First-principles data

crystal; space group; case; functional; remark; result
wurtzite zinc oxide; No. 186; Co-for-Zn substitution (Co_Zn), charge 0, spin 3/2, about C3v symmetry, nucleus: Co with 4 O at 1.97 to 1.99 Å, part of the defect and with the most spin; DD-PBE0 on HSE06 geometries; not checked against measurements; quadrupole coupling eQVzz/h of ⁵⁹Co -4.58 MHz
diamond cubic silicon; -; substitutional Co (Co_Si), charge -1, spin 1, about Cs symmetry, nucleus: Co with 4 Si at 2.31 to 2.33 Å, part of the defect and with the most spin; DFT-HSE06; not checked against measurements; "quadrupole coupling eQVzz/h of ⁵⁹Co 69.0 MHz; field-gradient asymmetry η 0.07"
monoclinic HfO2; P21/c; Co on Hf's site, charge 0, spin 5/2, about C1 symmetry, nucleus: Co with 6 O at 1.85 to 2.14 Å, part of the defect and with the most spin; r2SCAN on HSE06 geometries; "not checked against measurements; a lower, rearranged state exists"; quadrupole coupling eQVzz/h of ⁵⁹Co 121 MHz
α-gallium nitride; -; Co interstitial defect (Co_i), charge +2, spin 3/2, about C3v symmetry, nucleus: Co with 3 N at 2.04 Å and 6 Ga at 2.32 to 2.58 Å, part of the defect and with the most spin; DD-PBE0 on HSE06 geometries; not checked against measurements; quadrupole coupling eQVzz/h of ⁵⁹Co 104 MHz
4H-SiC; P63mc; interstitial Co, 4H polytype, charge 0, spin 1/2, about Cs symmetry, nucleus: Co with 4 C at 1.94 to 2.03 Å and 6 Si at 2.20 to 2.32 Å, part of the defect and with the most spin; DFT-HSE06; "not checked against measurements; this charge is never the stable one"; "quadrupole coupling eQVzz/h of ⁵⁹Co 120 MHz; field-gradient asymmetry η 0.79"
InGaZnO4 (IGZO); No. 10; Co-for-Ga substitution (Co_Ga), Ga and Zn ordered in rows, charge +1, spin 3/2, about Cs symmetry, nucleus: Co with 5 O at 1.84 to 1.96 Å, part of the defect and with the most spin; r2SCAN on HSE06 geometries; "not checked against measurements; the ground state is unsure; the sign means little, as η is near 1"; quadrupole coupling eQVzz/h of ⁵⁹Co 99.4 MHz